compound  symmetry  system  method  remark  electron band mass [mₑ]
MgY2Te4  P-6m2  -  PBE  -  1.05
Pb2ScSbO6  #123  +3.6% biaxial strain in the (100) plane  PBE  -  0.35
InSc3O6  R-3  -  PBE  -  0.55
rock-salt NaBr  Fm-3m  at 3 GPa  LDA+SOC  -  0.29
NaTaSO2  P4/mmm  +2% biaxial strain in the (110) plane, other dimensions held  r²SCAN  -  0.33
AlGaN2  #5  -  PBEsol  -  0.24
Ba2BiTaO6  Pmm2  -  vdW-DF-C09  -  1.13
PtP2SnSe6  #5  -0.5% uniaxial strain along [001]  PBE  -  0.54
Zr2HfGeO8  #8  -  WC  doubtful  1.07
Re2AuLiO8  #82  -  PBE  -  0.76
anti-Ruddlesden–Popper Ca4As2O  -  -  PBE  -  0.25
SnBa2GeSe4  -  freestanding sheet  GLLB-SC  -  0.30
LuScAl2O6  R3  -  r²SCAN  doubtful  4.02
CdSbScS4  #82  -  PBE  -  0.60
WNa3N3  #9  +1% biaxial strain in the (010) plane  r²SCAN  -  0.76
cubic lead titanate  -  -  mBJ  doubtful  0.90